| Crystal | Symmetry | System | Method | Remark | Result |
|---|---|---|---|---|---|
| H-covered Si(111) (one H on each first-layer Si) after incorporating 2.6 HCl units per nm² of surface | - | recoil ejection of SiCl3 from the surface, 1.15 nm² cell, 0 K, one simulation of a 4.052 eV kick along the outward normal to the whole SiCl3 unit, which is anchored by 1 Si-Si bond and whose Si sits 0.82 Å below the top atom | r2SCAN molecular dynamics | - | sphere-integrated magnetic moment on the SiCl3 fragment after 22.79 fs 0.00 μB; sphere-integrated magnetic moment on the SiCl3 fragment after 46.99 fs 0.00 μB; sphere-integrated magnetic moment on the SiCl3 fragment after 77.79 fs 0.00 μB; sphere-integrated magnetic moment on the SiCl3 fragment after 123.99 fs 0.00 μB |
| In-Ga-Zn oxide (amorphous, 5:1:6 metal atomic ratio) | - | mean spectrum of 32 random O atoms, free of defects, 1 eV spectral broadening, measured ZnO peak used as the energy calibration standard | r2SCAN with half a core hole | such values missed their lab check; a learned potential made the glass | E_onset (O K-edge, σ = 0.25 Mb) 531.49 eV; center of gravity of the O K-edge absorption from 528 to 548 eV 538.59 eV; E_peak of the O K-edge absorption (single peak) 534.8 eV |
| gaseous AlHF | - | name: fluorohydridoaluminium | PBE0-D3(BJ)//ωB97X-D3(BJ) | not checked against measurements | vertical ionisation energy (VIE) 8.64 eV; EA_v 0.95 eV; EA_ad 1.23 eV; vertical detachment energy of the anion 1.45 eV |
| amorphous form of InGaZnO4 | - | In atom (bonded to 5 O; to 6 O without the defect; 2.46 Å from the defect) at an O vacancy (charge +2; the missing O was bonded to 2 In and 1 Ga; nearest metals Ga at 2.4 Å, In at 2.5 Å, In at 2.5 Å, Ga at 3.0 Å and Zn at 3.1 Å) | r2SCAN | not checked against measurements; a learned potential made the glass; without the cell's charged background, about 0.2 eV higher per unit of positive charge; with the core hole its sign may differ | initial-state In 1s binding energy relative to the average for indium in the defect-free film 0.35 eV; initial-state In 1s core-level shift (CLS) from the same atom's binding energy in the pristine structure 0.54 eV |
| neutral Si–Sn bond hydrolysis in Si(OH)3–SnH3 (SiGeSn cluster model) in water | - | associative pathway in pure water, 3 extra explicit H2O | ωB97M-V/SMD//B3LYP-D4 | this method missed its lab check | gas-phase electronic contribution to the activation free energy at 25 °C 72.0 kJ mol⁻¹; continuum solvation component of the Gibbs free energy barrier at 25 °C -51.2 kJ mol⁻¹; zero-point vibrational energy (ZPVE) contribution to the Gibbs energy of activation at 25 °C -0.3 kJ mol⁻¹; thermal enthalpy contribution to ΔG‡ at 25 °C 2.1 kJ mol⁻¹; -TΔS term in the Gibbs free energy barrier at 25 °C 36.4 kJ mol⁻¹ |
| α-cristobalite SiO2(101) with 4.9 single Si-OH groups per nm² | - | etch step (*NH)2(*O)SiF + HCl(g) → (*NH)(*O)SiClF···*NH2 (HCl adding across the Si-N back bond; NH in place of two of the site's O neighbours), surface area of 1.63 nm² per cell | r2SCAN+rVV10 | - | d(Si–Cl) of the new bond in the product 2.22 Å; d(N–H) of the new bond in the product 1.02 Å |
| the gas-phase reaction [Ag(NH2)]2 → 2 Ag(NH2) | - | - | ωB97M-V//PBE0-D3(BJ) | not checked against measurements | heat of dissociation at 298 K 197.7 kJ mol⁻¹; Gibbs free energy of reaction at 298 K and 1 bar 146 kJ mol⁻¹; Gibbs free energy of reaction at 500 K and 1 bar 112 kJ mol⁻¹; Gibbs free energy of reaction at 700 K and 1 bar 78 kJ mol⁻¹ |
| polar orthorhombic (Pca21) Hf0.5Zr0.5O2 with Ti on 6.25% of the cation sites | - | (001) film at -2% biaxial strain, one quasi-random Hf15Zr15Ti2O64 cell, lowest unconstrained path found for polarization reversal in 32 formula units | HSE06 on r2SCAN+rVV10 geometries | not checked against measurements; the path passes a structure below both polar states | switching barrier E_b 32.9 meV per formula unit |
| In-Ga-Zn oxide (amorphous, 2:1:2 metal atomic ratio) | - | O atom (bonded to 1 Ga and 3 Zn; 3.50 Å from the defect) at interstitial H (charge -1; as H on metal; nearest metals Zn at 1.6 Å, Zn at 1.7 Å, Ga at 2.8 Å, Zn at 3.3 Å and Ga at 3.3 Å) | r2SCAN | not checked against measurements; a learned potential made the glass; usually not the lowest form at this charge; without the cell's charged background, about 0.2 eV higher per unit of positive charge; with the core hole its sign may differ | initial-state O 1s binding energy relative to the average for oxygen in the defect-free film 0.29 eV; initial-state O 1s core-level shift (CLS) from the same atom's binding energy in the pristine structure -0.06 eV |
| Cl(ads) on Mo(110) predosed with O to 5.3 atoms per nm² | - | in-plane cell area 1.12 nm² | optB88-vdW//rev-vdW-DF2 | the same calculation in rev-vdW-DF2 missed its lab check on clean surfaces | adsorption energy, with more negative values meaning stronger binding -4.09 eV; change in E_ads with respect to the pristine surface (positive = less strongly bound) 0.28 eV |
| zinc-blende GaSb | F-43m | Ge on Ga's site, charge +1 | PBEsol | - | interatomic separation r(Ge-Sb) for the 4 Sb atoms closest to Ge 2.68 Å |
| the aqueous oxidation of the Si-H bond of Si(SiH3)(OH)2-H (a cluster model of silicon) by H2O2 | - | 3 further explicit waters, etchant at 1 mol/L, multistep oxidation | ωB97M-V/C-PCM//B3LYP-D4 | this method missed its lab check; the change with temperature is unreliable | decadic logarithm of the Eyring–Polanyi rate per bond in s⁻¹ at 80 °C with etchant at 1 mol dm⁻³ -7.3 |
| Si•(Si₂Ge) dangling bond near the SiO2/Si0.5Ge0.5(001) interface with the Si0.5Ge0.5 held to the Si in-plane lattice | - | 0.8 Å into the Si0.5Ge0.5 from interface 2, total charge 0, reaction: Si• + H2O → Si-OH + H | HSE06 | one path at one site in one model; the bonds that change differ from those named; the released atom ends up bonded, not free; an end point may not be fully relaxed; not checked against measurements | E_a,fwd 1.14 eV; activation energy of the reverse reaction 1.58 eV; reaction energy -0.44 eV |
| otherwise H-covered Si(110) | - | reaction SiH3* + H* → SiH2* + H2(g) (elimination from an adsorbed fragment; the group's H leaves with the other site's H) at two bonded surface atoms (Ge-SiH3 and Ge-H), 1.25 nm² cell | transition-state theory on HSE06-D3(BJ)//r2SCAN+rVV10 | not checked against measurements; may be too high, as the path was followed without spin | decadic logarithm of the kinetic constant for passing over the barrier, k in s⁻¹, at 400 °C -3.8; decadic logarithm of the kinetic constant for passing over the barrier, k in s⁻¹, at 600 °C 0.0; decadic logarithm of the kinetic constant for passing over the barrier, k in s⁻¹, at 800 °C 2.5; decadic logarithm of the kinetic constant for passing over the barrier, k in s⁻¹, at 1000 °C 4.1 |
| clean W(110) | - | ordered monolayer of the carboxylic acid C13H10O2 (R-COOH → RCOO* + ½ H2, R = biphenyl-4-yl) | BEEF-vdW on rev-vdW-DF2 geometries | not checked against measurements; a small difference, which magnifies errors; at one density or more, a carboxylate has bent over, and binds through its carbon too | energy change per molecule added on taking the packing density from 3.54 to 4.04 per nm² (negative if energy is released) -4.7 eV |
| adsorbed CH3CHCHC on Si-terminated CoSi2(111) | - | - | RPBE//rev-vdW-DF2 | the same calculation in rev-vdW-DF2 missed its lab check | E_form using CH4 gas and H2 gas as references 5.34 eV |
| gas-phase ion-pair formation e⁻ + V(O)Me → VO⁺ + CH3⁻ + e⁻ | - | - | r2SCAN-D4//ωB97X-D3(BJ) | not checked against measurements | thermodynamic threshold energy at 0 K 9.92 eV |
| m-HfO2(010) between two W(110) contacts (5.6 extra O/nm²) | - | Cl on O's site (2.1 Å into the monoclinic HfO2(010) from the electrode's outer plane; nearest its centre are Cl at 0.0 Å, W at 2.6 Å and W at 2.6 Å) in a stack | PBEsol on r2SCAN geometries | atoms' shifts narrowly missed their lab check; one small model of the interface; includes a wider rearrangement of the stack; atoms move off their sites | initial-state ΔBE(O 1s) due to the defect (single atom, higher ΔBE of 2 site types 3.2 Å from defect center) 0.25 eV; initial-state Hf 4f BE shift due to the defect for the atom with the lower of 2 distinct values 3.5 Å from its center -0.22 eV; initial-state ΔBE(Hf 4f) due to the defect (single atom, higher ΔBE of 2 site types 3.5 Å from defect center) 0.20 eV; initial-state W 4f XPS shift produced by the defect at a single atomic site 3.6 Å from its center -0.21 eV |
| gas-phase electron-impact dissociative ionization PO2(OH) + e⁻ → O⁺ + PO(OH) + 2e⁻ | - | - | PBE0-D3(BJ)//ωB97X-D3(BJ) | not checked against measurements | thermodynamic threshold energy at 0 K 18.75 eV |
| the aqueous cleavage of the Ga-P bond of Ga(OH)2(H2O)-PH2 (a cluster model of GaP) by OH⁻ | - | no further explicit waters, etchant at 1 mol/L, hydrolysis | B3LYP-D4/C-PCM | this method missed its lab check; the metal has fewer neighbors than in many solids, so may react far more easily than its film; the metal may hold too few waters; with so few waters the separated reactants lie too high, so the etchant seems too reactive; ωB97M-V's barriers on metals are below measured ones | Gibbs free energy at 25 °C of the upper point relative to the lower point (points taken from the ωB97M-V barrier) 111.7 kJ mol⁻¹ |
| non-defective Si–O linkage near the a-SiO2/a-InGaZnO4 heterointerface (model 2) | - | 2.1 Å into the amorphous SiO2 from interface 1, total charge 0, reaction: Si-O + H2O → Si-OH + H-O | r2SCAN+rVV10 | one path at one site in one model; may include a change elsewhere in the stack; not checked against measurements | energy change from the isolated neutral site and gaseous H2O to the initial state -0.43 eV; transition-state energy relative to the isolated neutral site and gas-phase H2O 1.27 eV; formation energy of the final state from the neutral site and gas-phase H2O 0.12 eV |
| HfSi2 | Cmcm | Hf on Si's site paired with interstitial Si, lowest such form found | RPBE + dilute-defect thermodynamics | not checked against measurements | E_f^eff (300 °C, stoichiometric) 5.83 eV; E_f^eff (300 °C, 0.2 at.% excess Hf) 4.69 eV; E_f^eff (300 °C, 0.2 at.% excess Si) 6.39 eV |
| amorphous In-Zn oxide (In:Zn = 1:1) | - | O atom (bonded to 2 In and 1 Zn; 2.98 Å from the defect) at interstitial H (charge +1; as a hydroxyl; nearest metals In at 2.5 Å, In at 2.7 Å, In at 2.7 Å, Zn at 2.8 Å and Zn at 2.9 Å) | r2SCAN | not checked against measurements; a learned potential made the glass; includes a lasting rearrangement of the glass; without the cell's charged background, about 0.2 eV higher per unit of positive charge; with the core hole its sign may differ | initial-state O 1s binding energy relative to the average for oxygen in the defect-free film -0.14 eV; initial-state O 1s core-level shift (CLS) from the same atom's binding energy in the pristine structure 0.17 eV |
| α-AlF3(01-12) at the pentacoordinated surface site | - | ligand transfer F* + TiCl4 → Cl* + TiFCl3, which hands Cl to a top Al atom (originally bonded to 5 F), surface area of 1.92 nm² per cell | RPBE//r2SCAN+rVV10 | not checked against measurements | E_ads before reaction (negative = bound) 0.07 eV; energy of the adsorbed product state with respect to the separated reactants 1.22 eV |